First-principles data

crystal & space group & case & theory & remark & defect formation enthalpy ΔH$_{f}$ [eV] \\
\hline
orthorhombic LaAuS$_{2}$ & Pbcm & neutral La vacancy defect, 32-atom cell, from the pure elements & r²SCAN+D3(BJ)-ATM & - & 8.71 \\
Zr6GaAl & P-6m2 & neutral Zr vacancy (site 1 of 2), 24-atom cell, from the pure elements & mBEEF & doubtful: it includes the strain energy of another functional's geometry & 1.90 \\